Task: estimate the HSE06 on r2SCAN geometries result for an O atom (bonded to 1 In, 1 Ga and 1 Zn; 2.87 Å from the defect) at an O vacancy holding one H (charge -1; as H on metal; the missing O was bonded to 1 Ga and 2 Zn; nearest metals Zn at 1.6 Å, Ga at 1.7 Å, Zn at 2.1 Å, Zn at 2.8 Å and Zn at 3.7 Å) in amorphous InGaZnO4 of low density (5.24 g/cm³) (remark: such values missed their lab check; a learned potential made the glass; it may ionize in a larger cell; metals trap two of the electrons, and in HSE06 such forms are almost never as stable as charge +1).
Answer: quadrupole coupling C_Q of ¹⁷O 5.14 MHz